With DFT-PBEsol, we obtain for NaTaS3 [Cc] (at 2 GPa) a H − H(R3m) of -123.5 meV atom⁻¹. With DFT-PBEsol, we obtain for ZnS [P63mc] (at 12 GPa, started as wurtzite) a H − H(R3m) of 2.06 meV atom⁻¹. With vdW-DF, we obtain for WS2 [P63/mmc] (at 3 GPa) a H − H(R3m) of 1.95 meV atom⁻¹.